Calculated properties

[MACE-MPA-0 (machine-learned potential)] cubic MgCdAl4O8 (space group F-43m, #216), neutral Mg on the Al site (Mg_Al), 28-atom supercell, referenced to the pure elements: defect formation energy = 1.78 eV